compound, system, functional, remark, "E_b(solute–V_Zr), neighbouring pair, positive for attraction [eV]", vacancy exchange barrier with a neighboring Zr vacancy [eV], "difference in vacancy-mediated diffusion activation energy from Zr self-diffusion, taken as barrier difference less vacancy binding energy [eV]"
Al on Zr's site in amorphous Zr41Si11N48, mean over sites, r²SCAN, not checked against measurements; a learned potential made the glass; sites were chosen for an easy hop of the host's atom, -0.33, 1.19, -0.46
Ru on Zr's site in amorphous ZrB2, mean over sites, r²SCAN, not checked against measurements; a learned potential made the glass; sites were chosen for an easy hop of the host's atom, 0.07, 1.72, 0.34